| crystal | system | method | remark | surface-normal component of the infrared intensity per cell [km/mol] |
|---|---|---|---|---|
| (101)-oriented alpha-cristobalite SiO2 with 4.9 Q3 Si-OH surface sites per nm² | band of the bend of OH bonded to Hf (mixed with the torsion of OH bonded to Hf; one mode per cell) at the reacting site after the step O-HfBr3* + H2O → O-HfBr2(OH)* + HBr (earlier: HfBr4 binds at O-H and loses Br as HBr), A_cell = 1.6 nm² | r2SCAN+rVV10 | not checked against measurements; the product may have lower forms; less sure, as it couples to atoms that were held | 71 |